With ωB97M-V on a saddle from the learned potential OrbMol-v2, we obtain for the gas-phase ligand exchange Ir(cod)Cp + AlCl3 → Ir(cod)Cl + AlCpCl2 (cod: 1,5-cyclooctadiene) (remark: not checked against measurements; DFT didn't confirm this saddle) a transition-state electronic energy relative to the separated reactants (singlet path, step 1 of 2) of 11.6 kJ/mol.